Simulation summary

With rev-vdW-DF2, we obtain for the reaction (Cp)* → cyclo[CCHCHCHCH]* + H* on Si-terminated CoSi2(111) precovered with 16.1 Si per nm² (1.12 nm² cell) (remark: not checked against measurements) an energy of reaction with all species adsorbed separately of 0.36 eV.
Calculations on a stack of monoclinic HfO2(001) between Ti3AlC(001) electrodes (interface 1) with LAK (remark: one small model of the interface; the same calculation in HSE06 failed its lab check on electron barriers) yield a hole injection barrier from the electrode Fermi level into the oxide valence band of 4.11 eV.